First-principles data

According to a collision-limit estimate on CCSD(T)//PBE0-D3(BJ), the gas-phase reaction VCl3(NHMe) → VCl3 + NHMe (remark: not checked against measurements; the program warned about an electronic state) has a maximum possible log10 k∞ at 200 °C, k∞ in s⁻¹ of -15.6, a maximum possible log10 k∞ at 300 °C, k∞ in s⁻¹ of -9.5 and a maximum possible log10 k∞ at 400 °C, k∞ in s⁻¹ of -5.3.
According to a collision-limit estimate on PBE0-D3(BJ), the gas-phase reaction Co(CO)4 → Co(CO)3 + CO (remark: not checked against measurements) has a maximum possible log10 k∞ at 200 °C, k∞ in s⁻¹ of 4.1, a maximum possible log10 k∞ at 300 °C, k∞ in s⁻¹ of 6.4 and a maximum possible log10 k∞ at 400 °C, k∞ in s⁻¹ of 8.1.
According to a collision-limit estimate on CCSD(T)//PBE0-D3(BJ), the gas-phase reaction TaF4(OiPr) → TaF3(OiPr) + F (remark: not checked against measurements) has a maximum possible log10 k∞ at 200 °C, k∞ in s⁻¹ of -47.9, a maximum possible log10 k∞ at 300 °C, k∞ in s⁻¹ of -36.5 and a maximum possible log10 k∞ at 400 °C, k∞ in s⁻¹ of -28.5.
At the a collision-limit estimate on ωB97M(2)//PBE0-D3(BJ) level, the gas-phase reaction [MoF4]2 → 2 MoF4 (remark: not checked against measurements; a ground state's spin is unsure) shows a maximum possible log10 k∞ at 200 °C, k∞ in s⁻¹ of 7.1, a maximum possible log10 k∞ at 300 °C, k∞ in s⁻¹ of 9.0 and a maximum possible log10 k∞ at 400 °C, k∞ in s⁻¹ of 10.3.
According to a collision-limit estimate on PBE0-D3(BJ), the gas-phase reaction Si(NMe2)3(OH) → Si(NMe2)2(OH) + NMe2 (remark: not checked against measurements) has a maximum possible log10 k∞ at 200 °C, k∞ in s⁻¹ of -23.0, a maximum possible log10 k∞ at 300 °C, k∞ in s⁻¹ of -15.4 and a maximum possible log10 k∞ at 400 °C, k∞ in s⁻¹ of -10.1.
According to a collision-limit estimate on r2SCAN-D4//PBE0-D3(BJ), the gas-phase reaction Ni(CO)3(SMe2) → Ni(CO)3 + Me2S (remark: not checked against measurements) has a maximum possible log10 k∞ at 200 °C, k∞ in s⁻¹ of 7.1, a maximum possible log10 k∞ at 300 °C, k∞ in s⁻¹ of 9.0 and a maximum possible log10 k∞ at 400 °C, k∞ in s⁻¹ of 10.4.
According to a collision-limit estimate on ωB97M-V//PBE0-D3(BJ), the gas-phase reaction [Sc(NHMe)3]2 → 2 Sc(NHMe)3 (remark: not checked against measurements) has a maximum possible log10 k∞ at 200 °C, k∞ in s⁻¹ of -7.6, a maximum possible log10 k∞ at 300 °C, k∞ in s⁻¹ of -2.8 and a maximum possible log10 k∞ at 400 °C, k∞ in s⁻¹ of 0.6.
At the a collision-limit estimate on ωB97M-V//PBE0-D3(BJ) level, the gas-phase reaction AgI → Ag + I (remark: not checked against measurements) shows a maximum possible log10 k∞ at 200 °C, k∞ in s⁻¹ of -11.7, a maximum possible log10 k∞ at 300 °C, k∞ in s⁻¹ of -7.2 and a maximum possible log10 k∞ at 400 °C, k∞ in s⁻¹ of -4.0.
According to a collision-limit estimate on PBE0-D3(BJ), the gas-phase reaction [LaH3]2 → 2 LaH3 (remark: not checked against measurements) has a maximum possible log10 k∞ at 200 °C, k∞ in s⁻¹ of -14.7, a maximum possible log10 k∞ at 300 °C, k∞ in s⁻¹ of -8.8 and a maximum possible log10 k∞ at 400 °C, k∞ in s⁻¹ of -4.7.
According to a collision-limit estimate on ωB97M-V//PBE0-D3(BJ), the gas-phase reaction WF5(OtBu) → WF5 + OtBu (remark: not checked against measurements; unsure, as CCSD(T) disagrees) has a maximum possible log10 k∞ at 200 °C, k∞ in s⁻¹ of -21.8, a maximum possible log10 k∞ at 300 °C, k∞ in s⁻¹ of -14.5 and a maximum possible log10 k∞ at 400 °C, k∞ in s⁻¹ of -9.4.
At the a collision-limit estimate on CCSD(T)//PBE0-D3(BJ) level, the gas-phase reaction AlMe2Cl(OMe2) → AlMe2Cl + Me2O (remark: not checked against measurements) shows a maximum possible log10 k∞ at 200 °C, k∞ in s⁻¹ of 7.3, a maximum possible log10 k∞ at 300 °C, k∞ in s⁻¹ of 9.2 and a maximum possible log10 k∞ at 400 °C, k∞ in s⁻¹ of 10.5.
According to a collision-limit estimate on ωB97M-V//PBE0-D3(BJ), the gas-phase reaction Ru(CO)4 → Ru(CO)3 + CO (remark: not checked against measurements) has a maximum possible log10 k∞ at 200 °C, k∞ in s⁻¹ of 0.9, a maximum possible log10 k∞ at 300 °C, k∞ in s⁻¹ of 3.9 and a maximum possible log10 k∞ at 400 °C, k∞ in s⁻¹ of 6.0.
According to a collision-limit estimate on CCSD(T)//PBE0-D3(BJ), the gas-phase reaction Sn(CH2tBu)Cl3 → SnCl3 + CH2tBu (remark: not checked against measurements) has a maximum possible log10 k∞ at 200 °C, k∞ in s⁻¹ of -11.8, a maximum possible log10 k∞ at 300 °C, k∞ in s⁻¹ of -6.2 and a maximum possible log10 k∞ at 400 °C, k∞ in s⁻¹ of -2.2.
At the a collision-limit estimate on ωB97M-V//PBE0-D3(BJ) level, the gas-phase reaction [Sr(NMe2)2]2 → 2 Sr(NMe2)2 (remark: not checked against measurements) shows a maximum possible log10 k∞ at 200 °C, k∞ in s⁻¹ of -10.1, a maximum possible log10 k∞ at 300 °C, k∞ in s⁻¹ of -5.1 and a maximum possible log10 k∞ at 400 °C, k∞ in s⁻¹ of -1.6.
At the a collision-limit estimate on CCSD(T)//PBE0-D3(BJ) level, the gas-phase reaction HfF4(OH2) → HfF4 + H2O (remark: not checked against measurements) shows a maximum possible log10 k∞ at 200 °C, k∞ in s⁻¹ of 8.2, a maximum possible log10 k∞ at 300 °C, k∞ in s⁻¹ of 9.5 and a maximum possible log10 k∞ at 400 °C, k∞ in s⁻¹ of 10.4.
At the a collision-limit estimate on CCSD(T)//PBE0-D3(BJ) level, the gas-phase reaction CF2Cl2 → CF2Cl + Cl (remark: not checked against measurements) shows a maximum possible log10 k∞ at 200 °C, k∞ in s⁻¹ of -19.1, a maximum possible log10 k∞ at 300 °C, k∞ in s⁻¹ of -12.7 and a maximum possible log10 k∞ at 400 °C, k∞ in s⁻¹ of -8.2.
According to a collision-limit estimate on r2SCAN-D4//PBE0-D3(BJ), the gas-phase reaction SnCl3(NiPr2) → SnCl3 + NiPr2 (remark: not checked against measurements) has a maximum possible log10 k∞ at 200 °C, k∞ in s⁻¹ of -3.5, a maximum possible log10 k∞ at 300 °C, k∞ in s⁻¹ of 0.6 and a maximum possible log10 k∞ at 400 °C, k∞ in s⁻¹ of 3.5.
At the a collision-limit estimate on ωB97M-V//PBE0-D3(BJ) level, the gas-phase reaction AsCl → As + Cl (remark: not checked against measurements) shows a maximum possible log10 k∞ at 200 °C, k∞ in s⁻¹ of -19.5, a maximum possible log10 k∞ at 300 °C, k∞ in s⁻¹ of -13.5 and a maximum possible log10 k∞ at 400 °C, k∞ in s⁻¹ of -9.4.
At the a collision-limit estimate on PBE0-D3(BJ) level, the gas-phase reaction Ga(NEt2) → Ga + NEt2 (remark: not checked against measurements) shows a maximum possible log10 k∞ at 200 °C, k∞ in s⁻¹ of -15.2, a maximum possible log10 k∞ at 300 °C, k∞ in s⁻¹ of -9.6 and a maximum possible log10 k∞ at 400 °C, k∞ in s⁻¹ of -5.7.
At the a collision-limit estimate on ωB97M-V//PBE0-D3(BJ) level, the gas-phase reaction InH2(NMe2) → InH2 + NMe2 (remark: not checked against measurements) shows a maximum possible log10 k∞ at 200 °C, k∞ in s⁻¹ of -10.5, a maximum possible log10 k∞ at 300 °C, k∞ in s⁻¹ of -5.5 and a maximum possible log10 k∞ at 400 °C, k∞ in s⁻¹ of -1.9.
According to a collision-limit estimate on PBE0-D3(BJ), the gas-phase reaction ReCl(CO)5 → ReCl(CO)4 + CO (remark: not checked against measurements) has a maximum possible log10 k∞ at 200 °C, k∞ in s⁻¹ of 4.1, a maximum possible log10 k∞ at 300 °C, k∞ in s⁻¹ of 6.6 and a maximum possible log10 k∞ at 400 °C, k∞ in s⁻¹ of 8.3.
According to a collision-limit estimate on PBE0-D3(BJ), the gas-phase reaction Y(OiPr)3 → Y(OiPr)2 + OiPr (remark: not checked against measurements) has a maximum possible log10 k∞ at 200 °C, k∞ in s⁻¹ of -30.0, a maximum possible log10 k∞ at 300 °C, k∞ in s⁻¹ of -21.5 and a maximum possible log10 k∞ at 400 °C, k∞ in s⁻¹ of -15.5.
According to a collision-limit estimate on ωB97M-V//PBE0-D3(BJ), the gas-phase reaction AlEt → Al + Et (remark: not checked against measurements) has a maximum possible log10 k∞ at 200 °C, k∞ in s⁻¹ of -13.8, a maximum possible log10 k∞ at 300 °C, k∞ in s⁻¹ of -8.5 and a maximum possible log10 k∞ at 400 °C, k∞ in s⁻¹ of -4.7.
At the a collision-limit estimate on CCSD(T)//PBE0-D3(BJ) level, the gas-phase reaction AsEt → As + Et (remark: not checked against measurements) shows a maximum possible log10 k∞ at 200 °C, k∞ in s⁻¹ of -6.9, a maximum possible log10 k∞ at 300 °C, k∞ in s⁻¹ of -2.8 and a maximum possible log10 k∞ at 400 °C, k∞ in s⁻¹ of 0.1.